When the reaction Zr* + 4 F* + 2 Zn(C2H5)2(g) → Zr vacancy + ZrF2(C2H5)2(g) + 2 ZnF(C2H5)(g) at a top Zr atom (originally bonded to 6 F; already out on the surface, 6.4 Å from its lattice site) on fluorinated monoclinic ZrO2(-111), with 18.0 F per nm² (in a rebuilt form of the surface, 1.33 nm² cell) is calculated with rev-vdW-DF2//r²SCAN+rVV10 (remark: r2SCAN+rVV10 missed its lab check on which materials etch; the surface has many rebuilt forms, and lower ones may exist; the surface is metastable, as it has a lower form), the overall reaction energy per atom removed is 4.38 eV.
When the reaction Zn* + 2 F* + NMe3(g) → Zn vacancy + ZnF2(NMe3)(g) at a top Zn atom (originally bonded to 5 F) on ZnF2(110) (1.65 nm² cell) is calculated with r²SCAN+rVV10 (remark: not checked against measurements), the overall reaction energy per atom removed is 2.88 eV.
We ran RPBE//r²SCAN+rVV10 on the etch reaction ScF3(s) + 2 Htfac(g) → ScF(tfac)2(g) + 2 HF(g) (tfac = trifluoroacetylacetonate) of bulk crystalline ScF₃ in Pm-3m (remark: only r2SCAN+rVV10 has a lab check's verdict) and found that its overall reaction energy per atom removed is 1.83 eV.
We ran HSE06-D3(BJ)//r²SCAN+rVV10 on the reaction Hf* + 4 F* + 4 Al(CH3)3(g) → Hf vacancy + Hf(CH3)4(g) + 4 AlF(CH3)2(g) at a top Hf atom (originally bonded to 6 F) on HfF₄(1̄11) surface (1.78 nm^2 surface supercell) (remark: r2SCAN+rVV10 missed its lab check on which materials etch) and found that its overall reaction energy per atom removed is 3.98 eV.
We ran rev-vdW-DF2//r²SCAN+rVV10 on the etch reaction InF3(s) + 3 H2O(g) → In(OH)3(g) + 3 HF(g) of bulk crystalline InF₃ in R-3c (remark: only r2SCAN+rVV10 has a lab check's verdict) and found that its overall reaction energy per atom removed is 3.72 eV.
We ran RPBE//r²SCAN+rVV10 on the reaction Cu* + Cl* + PEt3(g) → Cu vacancy + CuCl(PEt3)(g) at a top Cu atom (originally bonded to 3 Cl) on CuCl(110) surface (1.60 nm^2 surface supercell) (remark: not checked against measurements; the whole slab distorted, so it may not be the real surface) and found that its overall reaction energy per atom removed is -0.60 eV.
We ran rev-vdW-DF2//r²SCAN+rVV10 on the reaction La* + 3 Cl* + 2 NH3(g) → La vacancy + LaCl(NH2)2(g) + 2 HCl(g) at a top La atom (originally bonded to 8 Cl) on LaCl₃(101̄0) surface (1.96 nm^2 surface supercell) (remark: r2SCAN+rVV10 missed its lab check on which materials etch) and found that its overall reaction energy per atom removed is 7.25 eV.